DFT results

| Formula | Symmetry | Functional | Remark | Result |
|---|---|---|---|---|
| TaSc$_{2}$Ru$_{3}$ | P4/mmm | DFT (PBEsol) | - | electronic DOS in a window of about ±0.2 eV centered on the Fermi energy 0.298 states/eV per atom; Voigt–Reuss–Hill shear modulus 92.80 GPa; isotropic Young's modulus in the Voigt–Reuss–Hill (VRH) scheme 239.3 GPa; elastic stiffness constant C$_{11}$ 369.8 GPa; elastic stiffness constant C$_{12}$ 116.7 GPa; elastic stiffness constant C$_{13}$ 101.0 GPa |
| CdI2-type VI$_{2}$ | - | rVV10 | without LO-TO splitting | maximum zone-center phonon frequency (no LO-TO splitting) 189 1/cm |